DFT results

monoclinic zirconia (space group P21/c, No. 14), complex formed by substitutional Si on the Zr site and substitutional Nb on the Zr site, charge 0, spin 1/2, about C1 symmetry, nucleus: O with 1 Nb at 2.01 Å and 2 Zr at 2.09 to 2.13 Å, 2.01 Å from the atom with the most spin by r2SCAN on HSE06 geometries (remark: in a test radical the isotropic part was over 25% off the all-electron value) => ¹⁷O isotropic hyperfine coupling constant -0.58 MHz, anisotropic ¹⁷O hyperfine coupling constant b (A∥ = a + 2b) -4.63 MHz